formula & symmetry & system & functional & remark & result & experiment \\
\hline
nitratine (NaNO$_{3}$) & - & zinc atom occupying a sodium lattice site (ZnNa), site fraction 1/8 & PBE+D3 & doubtful: it includes the strain energy of another functional's geometry & substitutional energy 2.98 eV & - \\
ordered Zr$_{0.5}$Ti$_{0.5}$N & R$\bar{3}$m & (10$\bar{1}$0) surface, 5.4 Å thick film & PET-OMat-S (machine-learned potential) & - & surface formation energy 2.43 J m⁻² & - \\
ZnGa2S4 & I-42m & (101) surface, 4.7 Å film & PBE+U & doubtful: it includes the strain energy of another functional's geometry & surface formation energy 0.50 J m⁻² & - \\
In$_{4}$GaAlSb$_{6}$ & Pm & - & PBE & - & calculated HOMO-LUMO gap 0.000 eV & - \\
NaFeO2 & C2/m & - & LDA & - & largest single-site spin moment (m$_{max}$) 3.980 μB & NaFeO2 (β, Pna21): ordered moment = 4.2 μB (for Fe, 290 K) \\
Ga4AlPAs4 & I-4m2 & - & PBEsol & - & S-wave velocity of the polycrystalline material 3.042 km s⁻¹; Debye temperature derived from elastic moduli 357.7 K & - \\
Zr & Fm$\bar{3}$m & (0 0 1) surface, 4.5 Å thick film & r2SCAN & - & WF 4.00 eV & Zr (P63/mmc): work function = 4.05 eV (thermionic) \\
EuInCdSb$_{2}$ & P3m1 & - & LDA (VWN) & - & electronic DOS in a window of about ±0.4 eV centered on the Fermi energy 1.017 states/eV per atom; near-E$_{F}$ spin polarization 73.03 %; largest single-site spin moment (m$_{max}$) 6.780 μB & - \\